Calculated properties

[rev-vdW-DF2] 6-atom indium nucleus on the graphene surface, unreacted with the surface (remark: the same calculation in r2SCAN+rVV10 missed its lab check): energy of the heaped or upright form less the flat-lying form = -0.13 eV
[GGA-PBEsol] Ru_6 cluster on monolayer MoS2, unreacted with the surface (remark: the same calculation in r2SCAN+rVV10 missed its lab check; its magnetic state differs between methods; the flat form isn't level): energy of the heaped or upright form less the flat-lying form = -1.18 eV